DFT results

Ir_2/m-HfO<sub>2</sub>(-111) with 2.3 terminal OH/nm² and 2.3 bridging OH/nm², lowest form found, including any reaction with the surface / r²SCAN+rVV10 (remark: it reacts with the surface, and a lower structure may well be missing) / shortest distance to a surface H atom 1.62 Å / net Bader charge of the cluster 0.51 e / m<sub>s</sub> of the cluster (Hirshfeld, net) 1.6 Bohr magnetons / adhesion energy of the cluster to the support, without cluster relaxation energy (positive = attractive) 5.41 eV